Computed values

Zr16GeSi7 (space group I422)
functional: r²SCAN
magnetization M: 0.0 μB per atom

orthorhombic CuNb2O6
functional: r2SCAN+U
magnetization M: 0.0 μB per atom

barium gadolinium nickel oxide (BaGd2NiO5) (space group Immm)
functional: r2SCAN+U+rVV10
magnetization M: 0.0 μB per atom

zirconium tantalum germanide (Zr4TaGe4) (space group P41)
functional: r²SCAN
magnetization M: 0.0 μB per atom

intermetallic Mn3FeCo4 (space group P4/mmm)
functional: r2SCAN+rVV10
magnetization M: 2.1 μB per atom

Mo3Pd5 (space group Pmm2)
functional: r²SCAN
magnetization M: 0.0 μB per atom

Rb24CaCd7I40 (space group I-4m2)
functional: HSEsol
magnetization M: 0.0 μB per atom

Gd2Cu2Tl (space group P4/mbm)
functional: r²SCAN
magnetization M: 3.1 μB per atom

intermetallic GdYPt (space group Pnma)
functional: r2SCAN+rVV10
magnetization M: 0.0 μB per atom

Y5GeS4 (space group I4/m)
functional: r2SCAN+rVV10
magnetization M: 0.0 μB per atom

intermetallic Nd2Fe4Co13 (space group R3m)
functional: r²SCAN
remark: 4f moments left out
magnetization M: 1.7 μB per atom

TlAg7Cd4Ge4S16 (space group P1)
functional: r2SCANh
magnetization M: 0.0 μB per atom